Calculated properties

According to r2SCAN, an O atom (bonded to 2 Ga and 1 Zn; 2.67 Å from the defect) at an O vacancy (charge +2; the missing O was bonded to 1 Ga and 2 Zn; nearest metals Zn at 2.3 Å, Zn at 3.0 Å, Ga at 3.4 Å, Zn at 3.5 Å and Ga at 3.6 Å) in glassy InGaZnO₄ (remark: such values missed their lab check; a learned potential made the glass; includes a lasting rearrangement of the glass) has a quadrupole coupling C_Q of ¹⁷O of 5.03 MHz and a field-gradient asymmetry η of 0.52.